Calculations on AlVO4 [F-43m] (+2% biaxial strain in the (001) plane) with DD-RSH-CAM yield a computed lowest direct bandgap of 8.380 eV. With r2SCAN+D3(BJ), we obtain for 4H-Ge [P63/mmc] (-2.4% uniaxial strain along [11-20], other dimensions held) a computed lowest direct bandgap of 0.362 eV. Calculations on KTlAgTaSe₄ [I222] with DD-r2SCANH yield a computed lowest direct bandgap of 3.009 eV. Calculations on HfZr₂PbO₈ [I4̄2m] (under an applied pressure of 5 GPa) with r2SCAN+rVV10 yield a computed lowest direct bandgap of 2.777 eV. Calculations on ZnSiN2 [R-3m] (+1.6% uniaxial strain along [0001]) with GGA-PBEsol yield a computed lowest direct bandgap of 2.775 eV. With DD-RSH-CAM, we obtain for NaAg4Br5 [I4/mmm] a computed lowest direct bandgap of 4.602 eV. Calculations on CsRbCu₂BrCl₃ [Cm] with M11 yield a computed lowest direct bandgap of 8.599 eV. Calculations on InGa₂Al₃N₆ [P3m1] with HSE yield a computed lowest direct bandgap of 2.594 eV. Calculations on Sn₃SeS₅ [P3m1] (ε_biax = +1.5% in the (0001) plane, all other strains zero) with RS-DDH+SOC yield a computed lowest direct bandgap of 1.922 eV. Calculations on AgTaCl6 [R-3] (-0.75% biaxial strain in the (0001) plane) with HSE yield a computed lowest direct bandgap of 3.331 eV. Calculations on AgInSO₅ [C2/c] with HSE yield a computed lowest direct bandgap of 3.538 eV. Calculations on In₂GaP₃ [I4̄m2] with PBEsol0 yield a computed lowest direct bandgap of 2.150 eV. With GGA-PBEsol, we obtain for SiGe [P63mc] (+0.5% biaxial strain in the (10-10) plane) a computed lowest direct bandgap of 0.586 eV. Calculations on magnesium carbodiimide [R3̄m] (under an applied pressure of 4 GPa) with HSE06@PBE yield a computed lowest direct bandgap of 5.980 eV. Calculations on silver tantalate [C2/m] with M06-SX yield a computed lowest direct bandgap of 3.714 eV. With rVV10, we obtain for 3R-moly disulfide ([11̄00] axis strained uniaxially by +1%) a computed lowest direct bandgap of 1.563 eV. Calculations on Ca₃ZnO₄ [Cmmm] ([001] axis strained uniaxially by -1.6%) with DD-RSH-CAM yield a computed lowest direct bandgap of 6.187 eV. With HSE, we obtain for indium orthoniobate [P2₁2₁2] a computed lowest direct bandgap of 3.856 eV. Calculations on PbZnSeTe [Cc] (lattice fixed to that of CdZnSeTe) with AK13 yield a computed lowest direct bandgap of 1.474 eV. Calculations on OsSb₄ [C222₁] with TASK yield a computed lowest direct bandgap of 0.879 eV. Calculations on Pb₂Zn₃S₂Te₃ [R3m] with PBE0+SOC yield a computed lowest direct bandgap of 1.372 eV. With HSE, we obtain for cobalt triantimonide skutterudite (under an applied pressure of 1.5 GPa) a computed lowest direct bandgap of 0.844 eV. As measured, CoSb3 (skutterudite, Im-3) at ambient pressure has a band gap of 0.2 eV (approximate). With LMBJ, we obtain for ZnTeO₄ [P2/c] (under an applied pressure of 12 GPa) a computed lowest direct bandgap of 3.303 eV. Calculations on K₂Zn₂PAs [P6̄m2] with M06-SX yield a computed lowest direct bandgap of 1.320 eV.